Computed values

formula & case & functional & remark & isotropic ¹¹B hyperfine coupling constant [MHz] & axial part b of the boron-11 hyperfine tensor (where A∥ = a + 2b) [MHz] & boron-11 quadrupole coupling constant (QCC) [MHz] & spin density integrated over the atom's Voronoi cell [electrons] \\
\hline
zinc-blende boron nitride & S_N-H_i pair, charge +1, spin 1/2, about Cs symmetry, nucleus: B with 4 N at 1.53 to 1.59 Å, 2.21 Å from the atom with the most spin, mean of 2 alike & DD-PBE0 on HSE06 geometries & this charge is never the stable one & 13.8 & 1.01 & -0.45 & 0.020 \\